diffusion of Pt along the coincidence interface between Ir(111) and Ti-terminated TiN(111), matched at 16:13 surface cells, rotated by 13.9°, TiN strained by 0.8% and 0.8% | GGA-PBEsol (remark: the same calculation in r2SCAN missed its lab check; an idealized interface; metastable, as the host can rebuild around the defect) | relative energy of the substitutional Pt–vacancy pair on Ir sites, referenced to the most stable Pt state there: 1.34 eV